| formula | case | method | remark | result |
|---|---|---|---|---|
| amorphous oxide of Ga and Zn in the atomic ratio 2:1 | Zn atom (bonded to 4 O; 3.85 Å from the defect) at an O vacancy holding two H (charge +2; as one H on metal and a hydroxyl; the missing O was bonded to 2 Ga and 2 Zn; nearest metals Ga at 1.9 Å, Zn at 1.9 Å, Ga at 2.4 Å, Zn at 2.5 Å and Zn at 3.3 Å) | HSE06 on r2SCAN geometries | such values missed their lab check; a learned potential made the glass | ⁶⁷Zn quadrupole coupling C_Q (eQV_zz/h) 26.3 MHz |
| unsupported 5-cation-layer slab model of the (111) surface of cubic fluorite CeO<sub>2</sub> (Fm-3m) | with 3 NH3 taken up on each face per 51 Å² cell | one-shot HSE06 on r2SCAN+rVV10 orbitals and geometries | this method missed its lab check; some molecules are loosely bound and turn easily; sensitive to the arrangement of H; the k-mesh can miss a band edge | ionisation energy from the bulk band edge (mean of both faces) 5.78 eV |
| gaseous SeMe(NHtBu) | name: (tert-butylamido)(methyl)selenium | B2GP-PLYP-D3(BJ)//ωB97X-D3(BJ) | not checked against measurements; the ion is at best metastable | adiabatic ionization energy (AIE) 7.24 eV; AEA (anion consists of loosely bound fragments) -0.10 eV; vertical detachment energy of the anion (weakly bound fragments) 2.20 eV |
| initially bare cubic TaN(100), then modified (added O: 5.2 per nm²) | recoil ejection of O from the surface, kick along the outward normal to the O atom, which has 2 O-Ta bonds to the surface and is outermost, 0.77 nm² cell at 0 K, one trajectory after a recoil of 8.864 eV | r2SCAN molecular dynamics | - | potential energy change at 5.39 fs 1.81 eV; potential energy change at 11.87 fs 4.57 eV; potential energy change at 20.43 fs 6.09 eV; potential energy change at 29.12 fs 6.79 eV; potential energy change at 41.64 fs 7.32 eV; potential energy change at 58.81 fs 7.62 eV |
| amorphous oxide of In and Zn in the atomic ratio 1:3 | O atom (bonded to 2 In and 2 Zn; 2.75 Å from the defect) at an O vacancy with one H 3.7 Å away (charge -1; as H on metal; the missing O was bonded to 4 Zn; the metals nearest to the vacant site are Zn at 1.3 Å, Zn at 1.7 Å, Zn at 1.7 Å, Zn at 2.8 Å and In at 3.3 Å) | r2SCAN meta-GGA | not checked against measurements; a learned potential made the glass; it may ionize in a larger cell; metals trap two of the electrons, and in HSE06 such forms are almost never as stable as charge +1; includes a lasting rearrangement of the glass; without the cell's charged background, about 0.2 eV higher per unit of positive charge; with the core hole its sign may differ | O 1s BE shift (initial state only) vs. mean O BE of the defect-free film -0.21 eV; ΔE<sub>B</sub>(O 1s, initial state) with respect to the same site in the defect-free cell 0.00 eV |
| surface step NH<sub>3</sub>* + Br* → NH<sub>2</sub>* + HBr* on an Mo(321) slab carrying 6.3 preadsorbed Br atoms per nm² | 1.11 nm² cell | harmonic transition-state theory on optB88-vdW//rev-vdW-DF2 | the same calculation in rev-vdW-DF2 missed its lab check on clean surfaces' barriers | log₁₀(k_−1/s⁻¹), reverse step, per site with θ = 1 for each reacting adsorbate, T = 300 °C 7.7 |
| interstitial H near the interface of SiO2 on GaN(1-100) | 3.5 Å into the amorphous SiO2 from interface 2, bonded to 1 O at charge +1, bonded to 1 Si at charge -1 | HISS | one site in one model; its depth differs with its charge; the same calculation in HSE06 missed its lab check | E(+1/-1) − E<sub>V</sub>, with E<sub>V</sub> of GaN 3.42 eV |
| amorphous oxide of In and Ga in the atomic ratio 2:1 | O atom (bonded to 3 In and 1 Ga at 1.86 to 2.41 Å), defect-free, quenched sample 4 | LAK on r2SCAN geometries | such values missed their lab check; a learned potential made the glass | ¹⁷O quadrupole coupling C_Q (eQV_zz/h) 2.84 MHz |